First-principles data

Calculations on monoclinic AlBiS3 (P21/m, no. 11) with r²SCAN+rVV10 yield a formation energy of -0.79 eV per atom.